## an O vacancy with added H near the interface of amorphous Al2O3 on β-Ga2O3(-201), 5.0 Å into the amorphous Al2O3 from interface 1
DFT-r2SCAN results
remark: one site in one model; a lower structure may be missing; not checked against measurements
binding energy (positive if bound) relative to interstitial H 5.3 Å into the amorphous Al2O3 (Fermi level at the CBM of β-Ga2O3): 0.34 eV